Simulation summary

## Pd migration along the Σ5 (210)[001] symmetric tilt grain boundary in fcc Rh
DFT-PBEsol results
remark: the same calculation in r2SCAN missed its lab check
E_seg relative to the most stable bulk Rh site (negative = bound): -0.40 eV